At the r2SCAN+rVV10 level, C11H12O5 (P-1) shows an energy above the ground-state hull of 231 meV atom⁻¹, an energy of cohesion of 4.90 eV per atom and a theoretical density of 1.56 g/cc.